| Crystal | Method | Remark | Distance to the nearest Ru atom (at its lowest site) [Å] | Height above the clean surface's outermost atom (at its lowest site) [Å] | Bader charge (at its lowest site) [e] | Magnitude of its Hirshfeld spin moment (at its lowest site) [μB] |
|---|---|---|---|---|---|---|
| isolated Co adatom on Ru(0001) with 25% W in the top layer | r2SCAN+rVV10 | the added element's arrangement is assumed | 2.43 | 1.85 | 0.23 | 2.29 |